First-principles data

## KMoPO5Cl(1 0 0) slab in #129, slab thickness = 6.4 Å
DFT (PBEsol) results
surface energy: 0.16 J m⁻²

## Au4CuGa(0 1 0) slab in #65, slab thickness = 10.9 Å
PET-MAD-S 1.6 (machine-learned potential) results
surface energy: 0.77 J m⁻²

## Ti4C in R-3m, (10-11) surface, 10.3 Å film
PET-OMat-S (machine-learned potential) results
surface energy: 1.84 J m⁻²

## Ra2LaOsO6(1 1 0) slab in #225, slab thickness = 6.1 Å
HSE06 hybrid DFT results
remark: not the ground state; doubtful: it includes the strain energy of another functional's geometry
surface energy: 1.10 J m⁻²